According to scalar-relativistic CCSD(T), an isolated O⁰–Ru⁰ atom pair (lowest electronic state found, relative to the separate atoms) (remark: not checked against measurements) has a pair potential V(r) at r = 0.3 Å of 2740.6 eV, a pair potential V(r) at r = 0.35 Å of 1860.7 eV, a pair potential V(r) at r = 0.4 Å of 1313.6 eV, a pair potential V(r) at r = 0.45 Å of 956.9 eV, a pair potential V(r) at r = 0.5 Å of 709.2 eV and a pair potential V(r) at r = 0.6 Å of 386.4 eV.

At the scalar-relativistic LDA level, an isolated Sc⁰–Nb⁰ atom pair (lowest electronic state found, relative to the separate atoms) (remark: not checked against measurements) shows a pair potential V(r) at r = 2 Å of -3.650 eV.

At the scalar-relativistic CCSD(T) level, an isolated B⁰–Zr⁰ atom pair (lowest electronic state found, relative to the separate atoms) (remark: not checked against measurements) shows a pair potential V(r) at r = 0.4 Å of 849.2 eV, a pair potential V(r) at r = 0.45 Å of 614.8 eV, a pair potential V(r) at r = 0.5 Å of 456.1 eV, a pair potential V(r) at r = 0.6 Å of 266.7 eV, a pair potential V(r) at r = 0.7 Å of 162.7 eV and a pair potential V(r) at r = 0.8 Å of 99.38 eV.

According to scalar-relativistic r²SCAN, an isolated Ti⁰–Ge⁰ atom pair (lowest electronic state found, relative to the separate atoms) (remark: not checked against measurements; r2SCAN's free Ti atom has a configuration that isn't the lowest in CCSD(T)) has a pair potential V(r) at r = 0.9 Å of 158.5 eV, a pair potential V(r) at r = 1 Å of 101.1 eV, a pair potential V(r) at r = 1.1 Å of 64.43 eV, a pair potential V(r) at r = 1.2 Å of 41.01 eV, a pair potential V(r) at r = 1.3 Å of 25.85 eV and a pair potential V(r) at r = 1.4 Å of 16.22 eV.

According to scalar-relativistic CCSD(T), an isolated Hg⁰–Pb⁰ atom pair (lowest electronic state found, relative to the separate atoms) (remark: not checked against measurements; lacks spin-orbit coupling, which matters here) has a pair potential V(r) at r = 1.2 Å of 178.3 eV, a pair potential V(r) at r = 1.3 Å of 117.5 eV, a pair potential V(r) at r = 1.4 Å of 76.78 eV, a pair potential V(r) at r = 1.5 Å of 50.10 eV, a pair potential V(r) at r = 1.6 Å of 32.67 eV and a pair potential V(r) at r = 1.8 Å of 13.70 eV.

At the scalar-relativistic Hartree-Fock level, an isolated W⁰–Ir⁰ atom pair (lowest electronic state found, relative to the separate atoms) (remark: not checked against measurements) shows a pair potential V(r) at r = 1 Å of 289.2 eV.

According to scalar-relativistic r²SCAN, an isolated Zn⁰–Zr⁰ atom pair (lowest electronic state found, relative to the separate atoms) (remark: not checked against measurements; r2SCAN's free Zr atom has a configuration that isn't the lowest in CCSD(T)) has a pair potential V(r) at r = 1.6 Å of 10.98 eV, a pair potential V(r) at r = 1.8 Å of 4.817 eV, a pair potential V(r) at r = 2 Å of 1.805 eV, a pair potential V(r) at r = 2.2 Å of 0.334 eV, a pair potential V(r) at r = 2.4 Å of -0.341 eV and a pair potential V(r) at r = 2.6 Å of -0.598 eV.

According to scalar-relativistic r²SCAN, an isolated Cr⁰–Rh⁰ atom pair (lowest electronic state found, relative to the separate atoms) (remark: not checked against measurements) has a pair potential V(r) at r = 1.2 Å of 36.09 eV, a pair potential V(r) at r = 1.3 Å of 20.18 eV, a pair potential V(r) at r = 1.4 Å of 10.75 eV, a pair potential V(r) at r = 1.5 Å of 5.288 eV, a pair potential V(r) at r = 1.6 Å of 1.997 eV and a pair potential V(r) at r = 1.8 Å of -0.954 eV.